We ran MACE-MPA-0 (machine-learned potential) on NiRuSi4 (R-3m) and found that its bulk modulus is 154 GPa.